With r²SCAN+rVV10, we obtain for rhombohedral Cs3Zr4Se8 (R3m) a density of 5.27 g/cm^3, an energy above the convex hull of competing phases of 37 meV/atom, an energy of cohesion of 4.80 eV atom⁻¹ and a total DOS at the Fermi energy of 0.43 per eV per atom. Calculations on BaCa2Si (I4/mcm) with r²SCAN yield a density of 2.97 g/cm^3, an energy of cohesion of 2.94 eV atom⁻¹ and a total DOS at the Fermi energy of 0.305 per eV per atom. Calculations on tetragonal NaGaCl4 (I-42m) with r²SCAN+rVV10 yield a density of 2.51 g/cm^3, an energy above the convex hull of competing phases of 21 meV/atom and an energy of cohesion of 3.24 eV atom⁻¹. Calculations on hexagonal LaGeSi (P-6m2) with LDA yield a density of 6.14 g/cm^3 and a total DOS at the Fermi energy of 0.80 per eV per atom. With r²SCAN, we obtain for BaPdGa3 (Cmcm) a density of 6.93 g/cm^3, an energy above the convex hull of competing phases of 6 meV/atom, an energy of cohesion of 3.55 eV atom⁻¹ and a total DOS at the Fermi energy of 0.34 per eV per atom. With r²SCAN, we obtain for NaAlSi (P4/nmm) a density of 2.10 g/cm^3, an energy above the convex hull of competing phases of -102 meV/atom, an energy of cohesion of 3.26 eV atom⁻¹ and a total DOS at the Fermi energy of 0.13 per eV per atom. Calculations on monoclinic BaPbBr2Cl2 (Pc) with r²SCAN yield a density of 5.29 g/cm^3 and an energy of cohesion of 3.69 eV atom⁻¹. Calculations on rhombohedral K4ZnP2 (R-3m) with r²SCAN yield a density of 1.97 g/cm^3, an energy above the convex hull of competing phases of -75 meV/atom and an energy of cohesion of 2.19 eV atom⁻¹. With r²SCAN+rVV10, we obtain for tetragonal RbBCl4 (I41/a) a density of 2.49 g/cm^3, an energy above the convex hull of competing phases of 43 meV/atom and an energy of cohesion of 3.64 eV atom⁻¹. With r²SCAN+rVV10, we obtain for orthorhombic AgTeO2(NO3) (Pbcn) a density of 5.38 g/cm^3, an energy above the convex hull of competing phases of 19 meV/atom and an energy of cohesion of 3.73 eV atom⁻¹. With r²SCAN+rVV10, we obtain for PbCN2 (P21/m) a density of 6.32 g/cm^3, an energy above the convex hull of competing phases of 65 meV/atom and an energy of cohesion of 5.06 eV atom⁻¹. When PbCN2 (Pnma) is measured, the density is 6.8 g/cm³. With r²SCAN+rVV10, we obtain for trigonal Hf2NBr2 (P-3m1) a density of 9.28 g/cm^3, an energy above the convex hull of competing phases of 92 meV/atom, an energy of cohesion of 5.76 eV atom⁻¹ and a total DOS at the Fermi energy of 0.25 per eV per atom. Calculations on BaPdSn3 (I4mm) with r²SCAN yield a density of 7.29 g/cm^3, an energy above the convex hull of competing phases of -55 meV/atom, an energy of cohesion of 3.86 eV atom⁻¹ and a total DOS at the Fermi energy of 0.35 per eV per atom. With r²SCAN+rVV10, we obtain for PdGaO2 (R-3m) a density of 7.74 g/cm^3, an energy above the convex hull of competing phases of 19 meV/atom, an energy of cohesion of 4.77 eV atom⁻¹ and a total DOS at the Fermi energy of 0.11 per eV per atom. With r²SCAN+rVV10, we obtain for monoclinic Hg3TaClF5 (Cm) a density of 8.18 g/cm^3, an energy above the convex hull of competing phases of 43 meV/atom, an energy of cohesion of 3.83 eV atom⁻¹ and a total DOS at the Fermi energy of 0.07 per eV per atom. With r²SCAN, we obtain for orthorhombic Li4BaAl (Cmcm) a density of 1.88 g/cm^3, an energy above the convex hull of competing phases of 52 meV/atom, an energy of cohesion of 2.03 eV atom⁻¹ and a total DOS at the Fermi energy of 0.71 per eV per atom. With r²SCAN, we obtain for RhIrSi2 (P21/m) a density of 10.52 g/cm^3, an energy above the convex hull of competing phases of -3 meV/atom, an energy of cohesion of 6.27 eV atom⁻¹ and a total DOS at the Fermi energy of 0.28 per eV per atom. Calculations on orthorhombic Bi2SiO5 (Cmc21) with r²SCAN yield a density of 7.82 g/cm^3 and an energy of cohesion of 4.91 eV atom⁻¹. Calculations on tetragonal BaS2 (I4/mcm) with r²SCAN yield a density of 4.02 g/cm^3, an energy above the convex hull of competing phases of 31 meV/atom and an energy of cohesion of 4.29 eV atom⁻¹. In experiments on BaS2 (YbS2 type, C2/c), the density is 3.84 g/cm³ (single crystal, X-ray density, X-ray diffraction). With r²SCAN+rVV10, we obtain for hexagonal KAu5 (P6/mmm) a density of 13.52 g/cm^3, an energy above the convex hull of competing phases of -31 meV/atom, an energy of cohesion of 3.54 eV atom⁻¹ and a total DOS at the Fermi energy of 0.22 per eV per atom. With r²SCAN+rVV10, we obtain for monoclinic KGeBrF2 (P21) a density of 3.14 g/cm^3, an energy above the convex hull of competing phases of 98 meV/atom and an energy of cohesion of 3.77 eV atom⁻¹. Calculations on K3Sm(BO3)2 (Pnma) with r²SCAN yield a density of 3.58 g/cm^3 and an energy above the convex hull of competing phases of -53 meV/atom. Calculations on La2DyAl (I4/mmm) (no spin) with r²SCAN yield a density of 6.58 g/cm^3 and a total DOS at the Fermi energy of 1.032 per eV per atom. With r²SCAN+rVV10, we obtain for monoclinic BaMgAs2O7 (P21/c) a density of 4.41 g/cm^3, an energy above the convex hull of competing phases of 12 meV/atom and an energy of cohesion of 4.95 eV atom⁻¹.